DFT results

At the RPBE level, Rh at a substitutional site (RhCo) in hcp cobalt shows a local moment on the solute of 0.6 μB and a change in the total moment from the defect of -0.7 μB.